Computed values

graphite (C) (P6<sub>3</sub>/mmc), aluminum at a substitutional site (site 1 of 2), substitution level 1/48
functional: r2SCAN+rVV10
remark: doubtful: the cell's symmetry or starting geometry may have kept it from a lower structure
energy of substitution: 7.37 eV

Ca<sub>8</sub>PtIn<sub>2</sub>(001) slab (C2/m), 13.5 Å thin film
functional: DFT-r2SCAN
calculated bandgap: 0.00 eV

Y8ZnAs3Te4 (R-3m), Si substituting for As, 1 in 6
functional: r2SCAN+rVV10
energy of substitution: 1.84 eV

FePd2Cu, (100) film, about 8 Å thick ({110} on the underlying tetragonal axes), with Ag for the outermost Cu
functional: HISS
remark: doubtful: the cells may be in different spin or electronic states, so their differences needn't come from the stated change
near-Fermi-level density of states (DOS, window half-width ≈ 0.2 eV): 0.196 states/eV per atom
electron spin polarization in an energy window around E<sub>F</sub>: 2.27 %
largest on-site spin moment: 3.670 Bohr magnetons